| Formula | Space group | Functional | Result |
|---|---|---|---|
| monoclinic Pt3AuHgIn | C2/m, no. 12 | DFT-r2SCAN | shear modulus 33 GPa; Young's modulus 92 GPa |
| monoclinic Ti15TeO32 | Cm, no. 8 | DFT-r2SCAN | theoretical band gap 1.43 eV |